| Formula | Case | Functional | Remark | Result |
|---|---|---|---|---|
| otherwise clean germanium(001)-2×1, strained by +1.5% in-plane | reaction Cl* + H* → HCl(g) (recombinative desorption) at neighbouring atoms of two dimers in one row (Ge-Cl and Ge-H), in-plane supercell area 2.64 nm² | transition-state theory on RPBE//r²SCAN+rVV10 | r2SCAN+rVV10 missed its lab check on barriers; the products lie above the transition state | log10 of the rate coefficient for crossing the barrier, in s⁻¹, at 300 °C 2.4; log10 of the rate coefficient for crossing the barrier, in s⁻¹, at 400 °C 4.0; log10 of the rate coefficient for crossing the barrier, in s⁻¹, at 500 °C 5.1 |
| otherwise H-covered Si(001) with a (2×1) reconstruction | reaction SiHCl3(g) → SiCl3* + H* (dissociative adsorption) at neighbouring atoms of two dimers in one row (bare Si and bare Si), in-plane supercell area 2.36 nm² | transition-state theory on HSE06-D3(BJ)//r²SCAN+rVV10 | r2SCAN+rVV10 missed its lab check on barriers | common logarithm of the rate constant in s⁻¹ for the adsorbed reactant to cross the barrier at 1000 °C 12.3 |
| a-SiO₂ surface, OH coverage 4.1 nm⁻² | reaction O-H* + O-WCl4* → (O)2WCl3* + HCl (later ligand exchange; following O-H* + WCl5 → O-WCl4* + HCl; the grafted W is bonded to one O and one OH of the surface), in-plane supercell area 1.45 nm² | transition-state theory on r²SCAN+rVV10 | this method missed its lab check on barriers; a higher saddle may lie on the way; a lower path may exist; one patch of a glass that a learned potential made; the products lie above the transition state | log10 of the rate coefficient for crossing the barrier, in s⁻¹, at 100 °C 5.0; log10 of the rate coefficient for crossing the barrier, in s⁻¹, at 200 °C 6.6; log10 of the rate coefficient for crossing the barrier, in s⁻¹, at 300 °C 7.7; log10 of the rate coefficient for crossing the barrier, in s⁻¹, at 400 °C 8.4 |
| otherwise H-covered Si(001) with a (2×1) reconstruction | reaction SiCl4(g) → SiCl3* + Cl* (dissociative adsorption) at the two atoms of one dimer (bare Ge and bare Ge), in-plane supercell area 2.36 nm² | transition-state theory on HSE06-D3(BJ)//r²SCAN+rVV10 with a ωB97M-V cluster correction | r2SCAN+rVV10 missed its lab check on barriers | common logarithm of the rate constant in s⁻¹ for the adsorbed reactant to cross the barrier at 800 °C 9.1; common logarithm of the rate constant in s⁻¹ for the adsorbed reactant to cross the barrier at 1000 °C 9.5 |